Computed values

- Mg4As2Te (P4/mmm): SCAN density of states within about 0.2 eV of the Fermi level 0.420 states/eV per atom